DFT results

Task: estimate the SevenNet-0 (machine-learned potential) result for the neutral yttrium vacancy (VY) in tetragonal ZnYSbO (space group P4/nmm) (32-atom cell, from the pure elements).
Answer: E_form 5.3 eV

Task: estimate the GGA-PBEsol result for a neutral Zr vacancy in ZrNb5N6 (space group P-6m2) (48-atom cell, from the pure elements).
Answer: E_form 2.4 eV

Task: estimate the r2SCAN+SOC result for the neutral silver vacancy (VAg) (site 3 of 4) in monoclinic Al7Ag5 (space group Pm) (24-atom cell, Al-rich) (remark: doubtful: it includes the strain energy of another functional's geometry).
Answer: E_form 0.6 eV

Task: estimate the GGA-PBEsol result for the neutral silver vacancy (VAg) (site 2 of 3) in triclinic Ga4Zn2Ag5 (space group P-1) (33-atom cell, from the pure elements).
Answer: E_form 0.6 eV